First-principles data

Calculations on the gas-phase protolysis Ru(C2H5)Cp(CO)2 + HI → Ru(C2H5)I(CO)2 + CpH with transition-state theory with Eckart tunneling on PW6B95-D3(BJ)//ωB97X-D3(BJ) (remark: the same calculation in ωB97M-V missed its lab check on rates) yield a log10 k_HPL at 100 °C (k in cm³/molecule/s) of -29.1, a log10 k_HPL at 200 °C (k in cm³/molecule/s) of -25.8, a log10 k_HPL at 300 °C (k in cm³/molecule/s) of -23.7 and a log10 k_HPL at 400 °C (k in cm³/molecule/s) of -22.2.

With transition-state theory with Eckart tunneling on PBE0-D3(BJ)//ωB97X-D3(BJ), we obtain for the gas-phase protolysis Rh(CH2CHCHCH2)Cp + N2H4 → Rh(CH2CHCHCH2)(NH2NH) + CpH (remark: the same calculation in ωB97M-V missed its lab check on rates) a log10 k_HPL at 100 °C (k in cm³/molecule/s) of -33.4, a log10 k_HPL at 200 °C (k in cm³/molecule/s) of -29.5, a log10 k_HPL at 300 °C (k in cm³/molecule/s) of -26.9 and a log10 k_HPL at 400 °C (k in cm³/molecule/s) of -25.1.

With transition-state theory with Eckart tunneling on PW6B95-D3(BJ)//ωB97X-D3(BJ), we obtain for the gas-phase abstraction TaH3Cp2 + H → TaH2Cp2 + H2 (remark: not checked against measurements; strong spin-orbit coupling is left out) a log10 k_HPL at 100 °C (k in cm³/molecule/s) of -9.8, a log10 k_HPL at 200 °C (k in cm³/molecule/s) of -9.8, a log10 k_HPL at 300 °C (k in cm³/molecule/s) of -9.8 and a log10 k_HPL at 400 °C (k in cm³/molecule/s) of -9.8.

With transition-state theory with Eckart tunneling on r2SCAN-D4//ωB97X-D3(BJ), we obtain for the gas-phase reaction SiCl(CH3)3 + cyclo[NHSiH2NHSiH2] → Si(CH3)3(cyclo[NSiH2NHSiH2]) + HCl (second reactant: a molecular model of a silazane ring of two Si; surface modeled: silicon nitride) (remark: not checked against measurements; a structure keeps a stray imaginary mode) a log10 k_HPL at 100 °C (k in cm³/molecule/s) of -31.0, a log10 k_HPL at 200 °C (k in cm³/molecule/s) of -27.7, a log10 k_HPL at 300 °C (k in cm³/molecule/s) of -25.6 and a log10 k_HPL at 400 °C (k in cm³/molecule/s) of -24.0.

With transition-state theory with Eckart tunneling on ωB97M-V//ωB97X-D3(BJ), we obtain for the gas-phase insertion reaction of SiCl2 with TiF4 giving Ti(SiCl2F)F3 (remark: this method missed its lab check on rates; a lower saddle may exist; may be far slower at low pressure) a log10 k_HPL at 100 °C (k in cm³/molecule/s) of -15.2, a log10 k_HPL at 200 °C (k in cm³/molecule/s) of -15.0, a log10 k_HPL at 300 °C (k in cm³/molecule/s) of -14.8 and a log10 k_HPL at 400 °C (k in cm³/molecule/s) of -14.7.

Calculations on the exchange reaction Ir(acac)(CO)2 (g) + SiH2Cl2 (g) → IrH(CO)2 (g) + SiHCl2OC(CH3)(CHC(CH3)(O)) (g) (acac: acetylacetonate) with transition-state theory with Eckart tunneling on PBE0-D3(BJ)//ωB97X-D3(BJ) (remark: not checked against measurements) yield a log10 k_HPL at 100 °C (k in cm³/molecule/s) of -27.3, a log10 k_HPL at 200 °C (k in cm³/molecule/s) of -24.8, a log10 k_HPL at 300 °C (k in cm³/molecule/s) of -23.1 and a log10 k_HPL at 400 °C (k in cm³/molecule/s) of -21.9.

Calculations on the gas-phase ligand exchange Rh(acac)3 + AlH3 → RhH(acac)2 + AlH2(acac) (acac: acetylacetonate) with transition-state theory with Eckart tunneling on r2SCAN-D4//ωB97X-D3(BJ) (remark: not checked against measurements) yield a log10 k_HPL at 100 °C (k in cm³/molecule/s) of -18.1, a log10 k_HPL at 200 °C (k in cm³/molecule/s) of -17.0, a log10 k_HPL at 300 °C (k in cm³/molecule/s) of -16.2 and a log10 k_HPL at 400 °C (k in cm³/molecule/s) of -15.7.

With transition-state theory with Eckart tunneling on PW6B95-D3(BJ)//ωB97X-D3(BJ), we obtain for the gas-phase reaction Ir(Me-amd)(CO)2 + HCl → IrH(Me-amd)Cl(CO)2 (Me-amd: N,N'-dimethylacetamidinate) (remark: the same calculation in ωB97M-V missed its lab check on rates; may be far slower at low pressure) a log10 k_HPL at 100 °C (k in cm³/molecule/s) of -21.6, a log10 k_HPL at 200 °C (k in cm³/molecule/s) of -20.0, a log10 k_HPL at 300 °C (k in cm³/molecule/s) of -18.8 and a log10 k_HPL at 400 °C (k in cm³/molecule/s) of -18.0.

With transition-state theory with Eckart tunneling on r2SCAN-D4//ωB97X-D3(BJ), we obtain for the gas-phase ligand-exchange reaction NbCl5 + Si2H6 → NbHCl4 + SiH3SiH2Cl (remark: not checked against measurements) a log10 k_HPL at 100 °C (k in cm³/molecule/s) of -24.7, a log10 k_HPL at 200 °C (k in cm³/molecule/s) of -22.5, a log10 k_HPL at 300 °C (k in cm³/molecule/s) of -21.1 and a log10 k_HPL at 400 °C (k in cm³/molecule/s) of -20.0.

With transition-state theory with Eckart tunneling on ωB97M-V//ωB97X-D3(BJ), we obtain for the gas-phase reaction Si(CH3)3(N(CH3)2) + HOSiH2OSiH2OH → Si(CH3)3(OSiH2OSiH2OH) + HN(CH3)2 (second reactant: a molecular model of a pair of neighbouring silanols; surface modeled: silica) (remark: not checked against measurements; a proton relay through the neighboring OH wasn't searched, and can be far lower; part of the path wasn't followed, so the barrier may be higher) a log10 k_HPL at 100 °C (k in cm³/molecule/s) of -21.0, a log10 k_HPL at 200 °C (k in cm³/molecule/s) of -20.3, a log10 k_HPL at 300 °C (k in cm³/molecule/s) of -19.8 and a log10 k_HPL at 400 °C (k in cm³/molecule/s) of -19.4.

With transition-state theory with Eckart tunneling on r2SCAN-D4//ωB97X-D3(BJ), we obtain for the gas-phase ligand-exchange reaction PtCl2(CO)2 + SiH(CH3)3 → PtHCl(CO)2 + SiCl(CH3)3 (remark: not checked against measurements; a far lower saddle may exist) a log10 k_HPL at 100 °C (k in cm³/molecule/s) of -27.5, a log10 k_HPL at 200 °C (k in cm³/molecule/s) of -24.8, a log10 k_HPL at 300 °C (k in cm³/molecule/s) of -23.0 and a log10 k_HPL at 400 °C (k in cm³/molecule/s) of -21.8.

With transition-state theory with Eckart tunneling on PBE0-D3(BJ)//ωB97X-D3(BJ), we obtain for SiH2I2 + N2H4 → SiHI2NHNH2 + H2 (gas-phase protonolysis) (remark: the same calculation in ωB97M-V missed its lab check on rates) a log10 k_HPL at 100 °C (k in cm³/molecule/s) of -29.4, a log10 k_HPL at 200 °C (k in cm³/molecule/s) of -26.4, a log10 k_HPL at 300 °C (k in cm³/molecule/s) of -24.4 and a log10 k_HPL at 400 °C (k in cm³/molecule/s) of -22.8.